DFT results

crystal; case; theory; remark; thermodynamic energy threshold E_thr at 0 K [eV]
Cl⁻ production by DEA to gas-phase Si(CF₃)Cl with Si(CF₃) as the neutral fragment; -; r2SCAN-D4//ωB97X-D3(BJ); not checked against measurements; 0.90
gas-phase dissociative ionization e⁻ + SiH2(NEt2) → SiH(NEt2)⁺ + H + 2 e⁻; -; r2SCAN-D4//ωB97X-D3(BJ); not checked against measurements; 9.88
the gas-phase dissociative electron attachment e⁻ + APTES → CH3CH2OSi(O)(OCH2CH3)CH2CH2CH2NH2 + C2H5⁻; parent molecule: (3-aminopropyl)triethoxysilane; B2GP-PLYP-D3(BJ)//ωB97X-D3(BJ); not checked against measurements; 4.19
gas-phase ion-pair formation e⁻ + SiEt3Cl → SiEt3⁺ + Cl⁻ + e⁻; -; ωB97M-V//ωB97X-D3(BJ); not checked against measurements; 7.45
the gas-phase ion-pair formation e⁻ + mmp → CH3OCH2C(CH3)2⁺ + O⁻ + e⁻; parent molecule: 1-methoxy-2-methyl-2-propoxyl radical; B2GP-PLYP-D3(BJ)//ωB97X-D3(BJ); not checked against measurements; 9.06
the gas-phase ion-pair formation e⁻ + SO2F → SO2⁺ + F⁻ + e⁻; -; r2SCAN-D4//ωB97X-D3(BJ); not checked against measurements; 10.89
dissociative (e,2e) reaction of gas-phase SiHClI₂ leading to neutral SiClI₂ and the H⁺ ion; -; ωB97M-V//ωB97X-D3(BJ); not checked against measurements; 17.11
gas-phase dissociative electron attachment e⁻ + GeH3(iPr) → GeH3 + iPr⁻; -; CCSD(T)//ωB97X-D3(BJ); not checked against measurements; 3.31
electron-induced dipolar dissociation of gaseous TiH₂F into F⁻ and rearranged TiH₂⁺; -; PBE0-D3(BJ)//ωB97X-D3(BJ); not checked against measurements; 9.80
dissociative (e,2e) reaction of gas-phase MnOF leading to neutral MnO and the F⁺ ion; -; r2SCAN-D4//ωB97X-D3(BJ); not checked against measurements; 22.15
the gas-phase dissociative electron attachment e⁻ + Ti(OiPr)3 → Ti(OiPr)2⁻ + OiPr; -; r2SCAN-D4//ωB97X-D3(BJ); not checked against measurements; 4.31
electron-induced dipolar dissociation of gaseous MoClBr₄ into Cl⁻ and MoBr₄⁺; -; B2GP-PLYP-D3(BJ)//ωB97X-D3(BJ); not checked against measurements; 6.64
the gas-phase dissociative electron attachment e⁻ + RhCl2(NH2) → RhCl2⁻ + NH2; -; ωB97M-V//ωB97X-D3(BJ); "not checked against measurements; unsure, as CCSD(T) disagrees; a ground state's spin is unsure"; -1.42
the gas-phase dissociative ionization e⁻ + AlCpH2 → AlH2⁺ + Cp + 2 e⁻; -; B2GP-PLYP-D3(BJ)//ωB97X-D3(BJ); not checked against measurements; 10.44
gas-phase dissociative electron attachment e⁻ + PhCOOH → C7H5O (SMILES O=[C]c1ccccc1) + OH⁻; parent molecule: benzoic acid; CCSD(T)//ωB97X-D3(BJ); not checked against measurements; 2.87
gas-phase dissociative electron attachment e⁻ + MoO2(OMe)2 → MoO2(OMe)⁻ + OCH3; -; r2SCAN-D4//ωB97X-D3(BJ); not checked against measurements; 2.55
gas-phase dissociative electron attachment e⁻ + Fe(acac) → Fe + acac⁻; acac: acetylacetonato; B2GP-PLYP-D3(BJ)//ωB97X-D3(BJ); "not checked against measurements; a ground state's spin is unsure"; 0.65
gas-phase dissociative ionization e⁻ + Fe(CO)4(SMe2) → Fe(CO)3(SMe2)⁺ + CO + 2 e⁻; -; PBE0-D3(BJ)//ωB97X-D3(BJ); "not checked against measurements; the double hybrid and the other functionals disagree; a ground state's spin is unsure"; 7.87
electron-attachment-induced fragmentation of an isolated (InF₃)2 cluster into InF₃⁻ and InF₃; -; ωB97M-V//ωB97X-D3(BJ); not checked against measurements; -0.39
the gas-phase dissociative ionization e⁻ + SeCl(NCO) → Se(NCO) + Cl⁺ + 2 e⁻; -; PBE0-D3(BJ)//ωB97X-D3(BJ); not checked against measurements; 15.49
gas-phase dissociative electron attachment e⁻ + WCl5(PMe3) → WCl5⁻ + PMe3; -; PBE0-D3(BJ)//ωB97X-D3(BJ); not checked against measurements; -1.66
gas-phase DEA pathway of Si(OH)₂ with Si(OH)⁻ as the ionic fragment and OH as the neutral fragment; -; ωB97M-V//ωB97X-D3(BJ); not checked against measurements; 5.10
electron-induced dipolar dissociation of gaseous ReOF₂ into F⁻ and ReOF⁺; -; ωB97M-V//ωB97X-D3(BJ); not checked against measurements; 11.39
gas-phase ion-pair formation e⁻ + AlPhCl2 → AlPhCl⁺ + Cl⁻ + e⁻; -; r2SCAN-D4//ωB97X-D3(BJ); not checked against measurements; 8.38